DFT results

r2SCAN gives a neutral missing selenium atom in a sheet of S₄Se₂Sn₃ (calculated in a cell of 27 atoms) a height between the outermost atoms of 3.562 Å, a mean outward shift of the defect site's first shell of neighbours of 0.081 Å and a largest shift of a host atom of 0.571 Å. PBEsol+DMFT predicts that C₈CrTa₈V (space group P4/m) has a calculated band gap of 0.0 eV. HSE06 predicts that Sn8C4AsPSe2 (space group Imm2) has a calculated band gap of 0.0 eV. r2SCAN predicts that BiSTe₂Y₄ (space group Imma) has a mean distance from S to its 6 nearest neighbours of 3.039 Å. rev-vdW-DF2 gives AlCo₃Pt₂ (space group P4/mmm) a magnetic moment of 0.7 μB/atom. PBEsol gives a neutral Cu-on-Si antisite (site 3 of 3) in Ca2Cu4Si3P (space group P4mm) (40-atom cell) a density of states within about 0.4 eV of the Fermi level of 0.280 states/eV per atom. r2SCAN+rVV10 predicts that Ag₂I₆Tc (space group R3̄) has a formation energy of -0.4 eV/atom. PBEsol predicts that Pb₆Se₇Sn (space group C2/m) has a calculated gap between filled and empty levels of 0.000 eV. HSE06 predicts that Sn substituting for Tl in AuTlS2 (space group P4/mbm) (1 in 8) (remark: doubtful: it includes the strain energy of another functional's geometry) has a substitution energy of 1.3 eV. r2SCAN predicts that calcium at the sodium position (site 2 of 2) in CdNa₂S₄Sn (space group I4̄) (on 1 of 8 sublattice sites) has a lattice constant a of 6.379 Å, a lattice constant c of 10.69 Å, a mean distance from the doped site to its 4 nearest neighbours of 2.767 Å and a change in volume per atom of 1.776 %. HSE06 predicts that a slab cut parallel to the (100) plane of Pd₂Si₂Y (approximately 8 Å thick, with Pt on the outermost Pd sites) has a calculated band gap of 0.0 eV. MS-B86bl predicts that selenium at the sulfur position (next to 3 Co and 1 S) in Co₃CuS₈ (space group R3̄) (on 1 of 16 sublattice sites) has a density of states within about 0.4 eV of the Fermi level of 0.550 states/eV per atom. r2SCAN+rVV10 gives the (112̄0) facet of ilmenite nickel titanate (space group R3̄) (10.0 Å thick layer) (remark: not the ground state) a magnetic moment of 0.4 μB/atom. vdW-DF-cx predicts that Bi substituting for Si (next to 6 Ni, 1 Ru and 6 Si) in RuNi3Si4 (space group R3) (1 in 16) has a density of states within about 0.4 eV of the Fermi level of 0.346 states/eV per atom. LDA gives CGe₄Si₂Sn (space group P1) (remark: doubtful: it includes the strain energy of another functional's geometry) an energy of mixing from SnGe5Si2 and SnC5Si2 in the I-4 structure of 76.20 meV/atom. r2SCAN gives a slab cut parallel to the (100) plane of Rh₂Zr (approximately 11 Å thick, with Ru on the outermost Rh sites) a work function of 3.9 eV.